Calculated properties

vdW-DF-cx gives MoRu (#221) an electronic density of states near the Fermi level (within about 0.2 eV) of 2.216 states/eV per atom, an average Fermi velocity of 3.227 10⁵ m/s and a largest atomic spin magnetic moment of 0.001 μB.
PBEsol+D3(BJ) gives Ag2CdPbO4 (I-42m) an electronic density of states near the Fermi level (within about 0.2 eV) of 0.341 states/eV per atom.
DFT-HSE06 gives HfTaWMo (#6) an electronic density of states near the Fermi level (within about 0.2 eV) of 0.767 states/eV per atom and an average Fermi velocity of 4.843 10⁵ m/s.
TM gives Pt2Fe7 (P-31m) an electronic density of states near the Fermi level (within about 0.2 eV) of 0.646 states/eV per atom, a spin polarisation near the Fermi level of -51.60 % and a largest atomic spin magnetic moment of 2.746 μB.
rVV10 predicts that Ge2STe3 (#8) (under biaxial strain of -0.8% in the (001) plane) has an electronic density of states near the Fermi level (within about 0.2 eV) of 0.433 states/eV per atom, an E(ε) − E(0) of 0.712 meV per atom and a mean in-plane stress (negative in compression) of -0.449 GPa.
SG4 gives Ge5SiC2 (#160) an electronic density of states near the Fermi level (within about 0.2 eV) of 0.143 states/eV per atom.
DFT-r2SCAN gives BaMoF6 (#148) (remark: doubtful: the run may have ended in a false, metastable or unconverged electronic or spin state) an electronic density of states near the Fermi level (within about 0.2 eV) of 0.745 states/eV per atom.
HISS predicts that Zr5Ga (#123) has an electronic density of states near the Fermi level (within about 0.2 eV) of 0.887 states/eV per atom.